{"formula": "MgZnO2", "sg": "Pmc21", "case": "Ag on Mg's site, an ordered alloy", "xc": "DD-RSH-CAM", "remark": "this charge state isn't settled", "shortest Ag–O bond length, q = +3 [Å]": 2.09, "Ag dopant offset from the lattice site at q = +3 [Å]": 0.02}
{"formula": "YAG (Al5Y3O12)", "sg": "Ia-3d, No. 230", "case": "Y-site Ag (Ag(Y))", "xc": "r2SCAN meta-GGA", "shortest Ag–O bond length, q = +2 [Å]": 2.16, "Ag dopant offset from the lattice site at q = +2 [Å]": 0.01, "shortest Ag–O bond length, q = -1 [Å]": 2.24, "Ag dopant offset from the lattice site at q = -1 [Å]": 0.15}